Calculated properties

optB88-vdW gives Al₂CdSe₂Te₂ (space group Ama2) (C2 order with 50% unlike pairs) (remark: doubtful: it includes the strain energy of another functional's geometry) a total energy minus that of the C2 configuration in which 67% of pairs are unlike of 48.93 meV per atom.

PBE gives GeS₂Se₂Si (space group P1) (P1 order with 58% unlike pairs) (remark: doubtful: it includes the strain energy of another functional's geometry) a total energy minus that of the C2 configuration in which 67% of pairs are unlike of 0.179 meV per atom.

HSEsol gives S₂Se (space group C2) (C2 order with 33% unlike pairs) (remark: doubtful: it includes the strain energy of another functional's geometry) a total energy minus that of the C2 configuration in which 67% of pairs are unlike of -12.06 meV per atom.

r²SCAN gives SnGe2O6 (space group P1) (P1 order with 67% unlike pairs) a total energy minus that of the C2 configuration in which 67% of pairs are unlike of 0.035 meV per atom.